{"formula": "ScPb2SbO6", "sg": "Imm2", "case": "-0.8% biaxial strain in the (100) plane", "xc": "PET-MAD-S 1.6 (machine-learned potential)", "elastic strain energy [meV/atom]": 1.292, "mean in-plane normal stress in the tension-positive convention [GPa]": -1.942}
{"formula": "ZrSe2", "sg": "Fm-3m", "xc": "PBEsol", "wavenumber of the lowest-lying optical phonon at the Brillouin zone centre (negative if imaginary) [cm⁻¹]": 127.4}